Task: estimate the PBEsol result for antisite disorder in Al2Ca in Fd-3m (long-range order parameter 0.01, where 1 is ordered and 0 random) (remark: the lattice partly rebuilt itself on relaxing; a cell changed shape, which a film might not allow).
Answer: RMS atomic displacement from lattice sites 1.45 Å and largest principal strain against the perfect crystal at equal volume (in any cell, uncertain by up to 2 points) 6.7 %